Calculated properties

transition-state theory on HSE06-D3(BJ)//r²SCAN+rVV10 gives aniline adsorbed on OCH3-covered SiO2(101) in the α-cristobalite phase with an areal density of 4.9 OCH3/nm² (lateral cell area 1.63 nm², under 10 Pa of gas) (remark: not checked against measurements) a log10 of the equilibrium fractional coverage by the intact molecule at 250 °C, ignoring reactions of -7.3.
transition-state theory on rev-vdW-DF2//r²SCAN+rVV10 gives tricarbonyl(1,3-cyclohexadiene)ruthenium adsorbed on a full inhibitor layer of acetic acid (bound by AcOH + NH2* → C2H3O2* + NH3; 4.3 per nm²), less one molecule per cell, on a-Si3N4 slab terminated by NH2 (4.3 nm⁻²) and NH (4.3 nm⁻²) (lateral cell area 1.16 nm², under 10 Pa of gas) (remark: not checked against measurements; one patch of a glass that a learned potential made; the slab has a lower form; with estimated vibrations) a log10 of the equilibrium fractional coverage by the intact molecule at 250 °C, ignoring reactions of -8.8.
transition-state theory on optB88-vdW//r²SCAN+rVV10 gives H2 adsorbed on a full inhibitor layer of butylphosphonic acid (bound by BuPO3H2 + OH* → PC4H10O3* + H2O; 5.4 per nm²) on amorphous Al2O3 with 7.2 OH/nm² (lateral cell area 1.11 nm², under 10 Pa of gas) (remark: r2SCAN+rVV10 missed its lab check on layers' densities and losses; one patch of a glass that a learned potential made; the reference surface relaxed to a lower form; the slab has a lower form) a log10 of the equilibrium fractional coverage by the intact molecule at 250 °C, ignoring reactions of -7.4.
transition-state theory on optB88-vdW//r²SCAN+rVV10 gives MoOCl4 adsorbed on a full inhibitor layer of (dimethylamino)trimethylsilane (bound by SiMe3(NMe2) → SiC5H14N* + ½ H2; 2.0 per nm²) on bare (110) face of tungsten (lateral cell area 1.48 nm², under 10 Pa of gas) (remark: not checked against measurements; the inhibitors move aside, over an unknown barrier; with estimated vibrations) a log10 of the equilibrium fractional coverage by the intact molecule at 400 °C, ignoring reactions of 0.0.
transition-state theory on rev-vdW-DF2//r²SCAN+rVV10 gives HfCl4 adsorbed on a full inhibitor layer of (dimethylamino)trimethylsilane (bound by SiMe3(NMe2) → SiC5H14N* + ½ H2; 0.9 per nm²) on adsorbate-free (010) face of NiSi (Miller indices referred to the Pnma cell with b shortest) (lateral cell area 1.13 nm², under 10 Pa of gas) (remark: not checked against measurements; the slab has a lower form; with estimated vibrations) a log10 of the equilibrium fractional coverage by the intact molecule at 250 °C, ignoring reactions of -1.1.
transition-state theory on optB88-vdW//r²SCAN+rVV10 predicts that tetrakis(dimethylamido)hafnium adsorbed on a full inhibitor layer of 2,2,6,6-tetramethyl-3,5-heptanedione (enol) (bound by Hthd → C11H19O2* + ½ H2; 1.3 per nm²), less one molecule per cell, on bare (111) face of copper (lateral cell area 1.48 nm², under 10 Pa of gas) (remark: not checked against measurements; with estimated vibrations) has a log10 of the equilibrium fractional coverage by the intact molecule at 250 °C, ignoring reactions of -2.2.
transition-state theory on r²SCAN+rVV10 predicts that WCl5 adsorbed on a full inhibitor layer of butanethiol (bound by BuSH → C4H9S* + ½ H2; 5.6 per nm²), less one molecule per cell, on clean TiN(100) (lateral cell area 1.78 nm², under 10 Pa of gas) (remark: not checked against measurements; its electronic state is in doubt; the reference layer relaxed to a lower form; with estimated vibrations) has a log10 of the equilibrium fractional coverage by the intact molecule at 400 °C, ignoring reactions of -8.2.
transition-state theory on rev-vdW-DF2//r²SCAN+rVV10 predicts that isopropoxodimethylaluminium adsorbed on bare (110) face of molybdenum (lateral cell area 1.12 nm², under 10 Pa of gas) (remark: this method missed its lab check on desorption) has a log10 of the equilibrium fractional coverage by the intact molecule at 250 °C, ignoring reactions of 0.0.
transition-state theory on rev-vdW-DF2//r²SCAN+rVV10 gives tricarbonyl(1,3-cyclohexadiene)ruthenium adsorbed on amorphous TiO2 with 4.1 OH/nm² (lateral cell area 1.46 nm², under 10 Pa of gas) (remark: not checked against measurements; one patch of a glass that a learned potential made) a log10 of the equilibrium fractional coverage by the intact molecule at 250 °C, ignoring reactions of -7.2.
transition-state theory on r²SCAN+rVV10 gives dichlorobis(cyclopentadienyl)hafnium adsorbed on a full inhibitor layer of aniline (bound by aniline → C6H6N* + ½ H2; 1.9 per nm²) on bare (0001) face of ruthenium (lateral cell area 1.57 nm², under 10 Pa of gas) (remark: not checked against measurements; with estimated vibrations) a log10 of the equilibrium fractional coverage by the intact molecule at 250 °C, ignoring reactions of -3.5.
transition-state theory on ωB97M-V//r²SCAN+rVV10 gives aniline adsorbed on amorphous InGaZnO4 with 6.9 OH per nm² (1.16 nm² cell, gas at 10 Pa) (remark: not checked against measurements; one patch of a glass that a learned potential made; the slab has a lower form) a log10 of the equilibrium fractional coverage by the intact molecule at 250 °C, ignoring reactions of -3.0.
transition-state theory on r²SCAN+rVV10 gives (cyclopentadienyl)tris(dimethylamido)hafnium adsorbed on a full inhibitor layer of butyltrihydroxysilane (bound by Si(nBu)(OH)3 + OH* → SiC4H11O3* + H2O; 4.2 per nm²), less one molecule per cell, on amorphous HfO2 with 6.7 OH per nm² (1.19 nm² cell, gas at 10 Pa) (remark: not checked against measurements; one patch of a glass that a learned potential made; the reference layer relaxed to a lower form; with estimated vibrations) a log10 of the equilibrium fractional coverage by the intact molecule at 250 °C, ignoring reactions of -7.2.